DFT results

| compound | symmetry | case | theory | remark | result |
|---|---|---|---|---|---|
| monoclinic ordered W$_{0.5}$Mo$_{0.5}$S$_2$ | Cm, no. 8 | Bi substitutional on Mo (Bi$_\text{Mo}$) (site 1 of 2), on 1 of 6 sublattice sites | r2SCAN+D3(BJ) | doubtful | cell parameter along the c axis 24.69 angstrom |
| hexagonal Bi$_2$Ge$_3$O$_9$ | P6$_3$/m, no. 176 | Mn substitutional on Bi (Mn$_\text{Bi}$), on 1 of 4 sublattice sites | HSE06 | - | cell parameter along the c axis 9.970 angstrom; mean distance between the dopant and its 3 nearest neighbours 1.862 angstrom; ΔV$_{atom}$/V$_{atom}$ -0.474 % |
| trigonal ZrNi$_3$Zn$_2$ | P-3m1, no. 164 | In substitutional on Zn (In$_\text{Zn}$) (next to 8 Ni), 25% In doping | r²SCAN | doubtful | cell parameter along the c axis 10.42 angstrom |
| tetragonal SrRuSn$_3$ | I4mm, no. 107 | Pb substitutional on Sn (Pb$_\text{Sn}$) (6-fold site), on 1 of 15 sublattice sites | r²SCAN | - | cell parameter along the c axis 11.11 angstrom; mean distance between the dopant and its 2 nearest neighbours 2.706 angstrom; ΔV$_{atom}$/V$_{atom}$ 0.687 % |
| rhombohedral Ca$_2$LaBiO$_6$ | R-3, no. 148 | S substitutional on O (S$_\text{O}$), 16.7% S doping | HSE06 | - | cell parameter along the c axis 14.66 angstrom; mean distance between the dopant and its 4 nearest neighbours 2.822 angstrom; ΔV$_{atom}$/V$_{atom}$ 6.763 % |
| YbOs2 | P63/mmc | Ta substituting for Yb, 1 in 12 | r²SCAN | doubtful | cell parameter along the c axis 8.714 angstrom |
| trigonal Sn$_3$PtS$_5$Se$_3$ | P3m1, no. 156 | - | r2SCAN+D3(BJ) | doubtful: two programs disagree under rev-vdW-DF2 | cell parameter along the c axis 23.59 angstrom |
| tetragonal HgInCl | I4/mmm, no. 139 | Zn substitutional on Hg (Zn$_\text{Hg}$), 10% Zn doping | r2SCAN+rVV10 | - | cell parameter along the c axis 17.80 angstrom; mean distance between the dopant and its 12 nearest neighbours 3.403 angstrom; ΔV$_{atom}$/V$_{atom}$ -1.852 % |
| tetragonal CaPt$_3$B | P4mm, no. 99 | O substitutional on B (O$_\text{B}$), on 1 of 8 sublattice sites | r²SCAN | - | cell parameter along the c axis 4.874 angstrom; ΔV$_{atom}$/V$_{atom}$ -0.367 % |
| tetragonal SrMnNiAs$_2$ | I-4m2, no. 119 | Co substitutional on Mn (Co$_\text{Mn}$), on 1 of 5 sublattice sites | r²SCAN | doubtful: two programs disagree under PBEsol | cell parameter along the c axis 12.04 angstrom |
| kesterite ZnCu$_{2}$GeS$_{4}$ | - | B incorporated on the Cu sublattice (site 1 of 2), 1 in 8 | r²SCAN | - | cell parameter along the c axis 10.58 angstrom; mean distance between the dopant and its 4 nearest neighbours 1.969 angstrom; ΔV$_{atom}$/V$_{atom}$ -1.391 % |
| Ni4Si | I4/m | Zn substituting for Ni, 25% Zn | r²SCAN | - | cell parameter along the c axis 3.893 angstrom; mean distance between the dopant and its 12 nearest neighbours 2.556 angstrom; ΔV$_{atom}$/V$_{atom}$ 5.816 % |
| rhombohedral LaBiPbSnO$_6$ | R3, no. 146 | - | r²SCAN | doubtful: two programs disagree under PBEsol | cell parameter along the c axis 14.49 angstrom |
| gamma-GaSe | R3m | Pb substituting for Ga (site 2 of 2), 1 in 14 | r2SCAN+D3(BJ) | doubtful | cell parameter along the c axis 24.23 angstrom |
| Cs$_{2}$S$_{4}$U | I4/mmm | vanadium incorporated on the U sublattice, site fraction 1/5 | PBEsol | - | cell parameter along the c axis 16.97 angstrom; mean distance between the dopant and its 6 nearest neighbours 2.449 angstrom; ΔV$_{atom}$/V$_{atom}$ -1.670 % |
| tetragonal scheelite BiVO4 | I41/a | Zr substituting for V, 1 in 4 | r²SCAN | - | cell parameter along the c axis 11.40 angstrom; mean distance between the dopant and its 4 nearest neighbours 2.016 angstrom; ΔV$_{atom}$/V$_{atom}$ 1.717 % |
| orthorhombic Ti$_4$NbN$_5$ | Fmmm, no. 69 | - | r²SCAN | - | cell parameter along the c axis 21.38 angstrom; density ρ 6.005 g/cm^3; mean distance to the closest neighbouring atom 2.111 angstrom; mean bond length at the Nb site for 6-fold coordination 2.158 angstrom |
| K2TlGaF6 | R-3 | Cl substituting for F, 1 in 18 | HSE06 | - | cell parameter along the c axis 15.17 angstrom; mean dopant–nearest-neighbour distance 2.539 angstrom; ΔV$_{atom}$/V$_{atom}$ 2.839 % |
| cristobalite-like germanium diselenide | I-42d, no. 122 | Zn substitutional on Ge (Zn$_\text{Ge}$), 25% Zn doping | PBEsol | - | cell parameter along the c axis 9.706 angstrom; mean distance between the dopant and its 4 nearest neighbours 2.470 angstrom; ΔV$_{atom}$/V$_{atom}$ -1.123 % |
| tetragonal perovskite potassium niobate | - | Se substitutional on O (Se$_\text{O}$) (next to 2 Nb), on 1 of 24 sublattice sites | r²SCAN | - | cell parameter along the c axis 4.153 angstrom; mean distance between the dopant and its 2 nearest neighbours 2.418 angstrom; ΔV$_{atom}$/V$_{atom}$ 4.571 % |
| trigonal selenium | P3$_1$21, no. 152 | substitutional Cu atom (Cu$_\text{Se}$), 11.1% Cu doping | r2SCAN+rVV10 | - | cell parameter along the c axis 4.865 angstrom; mean distance between the dopant and its 2 nearest neighbours 2.402 angstrom; ΔV$_{atom}$/V$_{atom}$ -11.81 % |
| trigonal GST-147 | - | Cu substitutional on Sb (Cu$_\text{Sb}$) (site 1 of 2), 25% Cu doping | r2SCAN+rVV10 | - | cell parameter along the c axis 22.83 angstrom; mean distance between the dopant and its 6 nearest neighbours 2.850 angstrom; ΔV$_{atom}$/V$_{atom}$ -6.328 % |
| rhombohedral Sb$_2$SSe$_2$ | R3m, no. 160 | As substitutional on S (As$_\text{S}$), on 1 of 7 sublattice sites | r2SCAN+D3(BJ) | doubtful | cell parameter along the c axis 28.61 angstrom |
| Sn6SSeTe4 | P-3m1 | Li substituting for Sn (next to 6 Te), 1 in 18 | PBEsol | doubtful | cell parameter along the c axis 21.10 angstrom |